Simulation summary

Ti(NH)F3(ads) on TiN(100) with N/Ti termination | rev-vdW-DF2 | d(Ti_ads–N_surf), shortest: 1.91 angstrom | shortest Ti_ads–Ti_surf distance: 2.81 angstrom | d(F_ads–Ti_surf), shortest: 2.06 angstrom | d(N_ads–Ti_surf), shortest: 2.04 angstrom | d_max(Ti-F) within the adsorbate: 2.04 angstrom | adsorbate Ti–N bond length: 1.84 angstrom